A neutral niobium vacancy (16-fold site) in NbCo (#194) (36-atom cell) was studied in HSE06, where its electronic DOS in a window of about ±0.4 eV centered on the Fermi energy equals 0.755 states/eV per atom.

Within HSE06, Hf15B3C2N10 (#12) (close pair) is found to have an electronic DOS in a window of about ±0.4 eV centered on the Fermi energy of 0.181 states/eV per atom.

Within SCAN+rVV10, neutral interstitial hydrogen in SnSb3 (#25) (32-atom cell) is found to have an electronic DOS in a window of about ±0.4 eV centered on the Fermi energy of 0.407 states/eV per atom.

Ba2Ag4SnAs3 (#115) was studied in r2SCAN (remark: doubtful), where its electronic DOS in a window of about ±0.4 eV centered on the Fermi energy equals 0.327 states/eV per atom.

A neutral gallium vacancy in CuGaSn2O6 (#146) (40-atom cell) was studied in PBEsol (remark: doubtful: a missing or small moment may come from starting with too little spin, or none), where its electronic DOS in a window of about ±0.4 eV centered on the Fermi energy equals 0.524 states/eV per atom.

Within HSE06, a neutral zinc vacancy (next to 8 Ag and 4 Zn) in Ag4Zn3 (#139) (35-atom cell) is found to have an electronic DOS in a window of about ±0.4 eV centered on the Fermi energy of 0.236 states/eV per atom.

Within r2SCAN, a neutral magnesium vacancy (site 3 of 3) in SrMg6Sn2 (#123) (36-atom cell) is found to have an electronic DOS in a window of about ±0.4 eV centered on the Fermi energy of 0.315 states/eV per atom.

Within PBEsol, a neutral phosphorus vacancy (next to 1 Nb, 4 P and 4 Ta) in TaNbSi2P2 (#99) (24-atom cell) is found to have an electronic DOS in a window of about ±0.4 eV centered on the Fermi energy of 0.263 states/eV per atom.

SrMgHfPt2 (I-4m2) was studied in r2SCAN, where its electronic DOS in a window of about ±0.4 eV centered on the Fermi energy equals 0.622 states/eV per atom.

Within WC, SrCo2Ga3 (Cmcm) is found to have an electronic DOS in a window of about ±0.4 eV centered on the Fermi energy of 0.736 states/eV per atom.

A neutral titanium antisite on the silicon site (next to 6 Mo) in Ti2MoC2Si (#187) (48-atom cell) was studied in HSE06, where its electronic DOS in a window of about ±0.4 eV centered on the Fermi energy equals 0.311 states/eV per atom.

Substitutional antimony on the tantalum site in Ta3Sn (#223) (1 in 24) was studied in PBEsol, where its electronic DOS in a window of about ±0.4 eV centered on the Fermi energy equals 0.794 states/eV per atom.

Hf3Ta2S6Se4 (#8) was studied in vdW-DF-C09, where its electronic DOS in a window of about ±0.4 eV centered on the Fermi energy equals 0.329 states/eV per atom.

Bi substituting for Ge (next to 5 Ge, 2 Ta and 3 W) in Ta2WGe6 (C222) (1 in 24) was studied in HSE06, where its electronic DOS in a window of about ±0.4 eV centered on the Fermi energy equals 0.265 states/eV per atom.

Substitutional phosphorus on the selenium site in Y4TeSe2 (#166) (12.5% P) was studied in LDA, where its electronic DOS in a window of about ±0.4 eV centered on the Fermi energy equals 0.652 states/eV per atom.

A neutral O vacancy in BaPdSbO6 (P312) (27-atom cell) was studied in TM, where its electronic DOS in a window of about ±0.4 eV centered on the Fermi energy equals 0.525 states/eV per atom.

Rh substituting for Ir in MgIrZn2 (I4/mmm) (1 in 9) was studied in HSE06, where its electronic DOS in a window of about ±0.4 eV centered on the Fermi energy equals 0.290 states/eV per atom.

Pb substituting for As in La2AsTe (R-3m) (14.3% Pb) was studied in r2SCAN, where its electronic DOS in a window of about ±0.4 eV centered on the Fermi energy equals 0.403 states/eV per atom.

Substitutional lithium on the zinc site in SrAgZnSi2 (#119) (1 in 5) was studied in r2SCAN, where its electronic DOS in a window of about ±0.4 eV centered on the Fermi energy equals 0.234 states/eV per atom.

Within HSE06, a neutral titanium vacancy (6-fold site) in Ti3ZnC2 MAX phase (48-atom cell) is found to have an electronic DOS in a window of about ±0.4 eV centered on the Fermi energy of 0.383 states/eV per atom.

Within optB88-vdW, a neutral zirconium vacancy (site 4 of 4) in HfZr4Se7Te3 (#156) (45-atom cell) is found to have an electronic DOS in a window of about ±0.4 eV centered on the Fermi energy of 0.371 states/eV per atom.

Within HSE06, a neutral indium vacancy in AuAg5In2 (#55) (32-atom cell) is found to have an electronic DOS in a window of about ±0.4 eV centered on the Fermi energy of 0.245 states/eV per atom.

Within r2SCAN+rVV10, Mo3SnS6Se2 (#156) is found to have an electronic DOS in a window of about ±0.4 eV centered on the Fermi energy of 0.058 states/eV per atom.

La substituting for Ba in BaMnAl3 (Pm-3m) (1 in 8) was studied in r2SCAN (remark: doubtful), where its electronic DOS in a window of about ±0.4 eV centered on the Fermi energy equals 0.334 states/eV per atom.

CoAu3Ni3 (#44) was studied in HISS (remark: doubtful: the cells may be in different spin or electronic states, so their differences needn't come from the stated change), where its electronic DOS in a window of about ±0.4 eV centered on the Fermi energy equals 0.255 states/eV per atom and its spin polarisation near the Fermi level equals -25.28 %.

Within r2SCAN, a neutral nickel antisite on the platinum site (site 3 of 3) in Sr2Pt4NiGe3 (#115) (30-atom cell) is found to have an electronic DOS in a window of about ±0.4 eV centered on the Fermi energy of 0.673 states/eV per atom.

A neutral silicon vacancy (site 1 of 2) in SnGe3Si (#44) (30-atom cell) was studied in HSE06, where its electronic DOS in a window of about ±0.4 eV centered on the Fermi energy equals 0.153 states/eV per atom.

A neutral lanthanum vacancy in CaLa2Zn (#123) (32-atom cell) was studied in rev-vdW-DF2, where its electronic DOS in a window of about ±0.4 eV centered on the Fermi energy equals 1.175 states/eV per atom.

Within r2SCAN, Zn3Al (#123) is found to have an electronic DOS in a window of about ±0.4 eV centered on the Fermi energy of 0.295 states/eV per atom.

Fe2RuB3 (#155) was studied in r2SCAN, where its electronic DOS in a window of about ±0.4 eV centered on the Fermi energy equals 0.392 states/eV per atom and its alloy formation enthalpy from the P-6m2 parent compounds RuB and FeB equals 41.60 meV/atom.

Within PBEsol, substitutional antimony on the tungsten site in TaWSe4 (#187) (1 in 4) is found to have an electronic DOS in a window of about ±0.4 eV centered on the Fermi energy of 0.492 states/eV per atom.

Within SCAN+rVV10, Pt substituting for Pd (15-fold site) in V3Pd4 (Cmmm) (1 in 16) is found to have an electronic DOS in a window of about ±0.4 eV centered on the Fermi energy of 0.836 states/eV per atom.